Computed values

Mg3Zn2In5N5S5 (space group Pmc21), (010) surface / DFT (r2SCAN) / surface energy 0.8 J/m²
Ir(001) on LiTaO3(10−10) (lithium niobate structure) / r2SCAN+rVV10 / spacing 1.69 Å
rhombohedral In$_{3}$ZrSn$_{3}$O$_{12}$ (space group R3, #146) / DFT (r2SCAN) / shear modulus 54 GPa / Young's modulus 147 GPa
film of GaP(110) on CuGaS$_{2}$(110) / r2SCAN+rVV10 with HSE06 band edges / valence offset (film less substrate) 0.274 eV / conduction offset (film less substrate) 0.303 eV
film of La$_{4}$Ti$_{3}$O$_{12}$(0001) on NdGaO$_{3}$(110) / r2SCAN+rVV10 / work of separation 1.74 J/m² / shortest distance across 2.32 Å / interface dipole -1.11 eV
LuPd(110)/NaCl(110) Schottky contact / r2SCAN+rVV10 with HSE06 band edges (remark: this method failed a lab check: a barrier's change between two metals on one substrate) / electron barrier 1.10 eV / hole barrier 5.59 eV
monoclinic Mo$_{2}$Be$_{3}$B$_{2}$ (space group C2/m, #12) / DFT (r2SCAN) / shear modulus 172 GPa / Young's modulus 410 GPa
P4/nmm CaHBr(001) on R-3 La4Ti3O12(10-14) / r2SCAN+rVV10 with HSE06 band edges / valence offset (film less substrate) 0.580 eV / conduction offset (film less substrate) 1.24 eV
Fe(110)/BP(110) Schottky contact, coincidence cell 2 / r2SCAN+rVV10 with HSE06 band edges (remark: this method failed a lab check: a barrier's change between two metals on one substrate) / electron barrier 1.10 eV / hole barrier 0.854 eV
film of BaMoO$_{4}$(001) on SrTiO$_{3}$(100) / r2SCAN+rVV10 / work of separation 1.19 J/m² / shortest distance across 2.16 Å / interface dipole -0.515 eV
Fm-3m SrS(100) on Pm-3m SrZrO3(100) / r2SCAN+rVV10 with HSE06 band edges / valence offset (film less substrate) 1.63 eV / conduction offset (film less substrate) 0.200 eV
film of tetragonal GeO$_{2}$(110) on cubic HfO$_{2}$(110) / r2SCAN+rVV10 / work of separation 1.68 J/m² / shortest distance across 1.78 Å / interface dipole 2.92 eV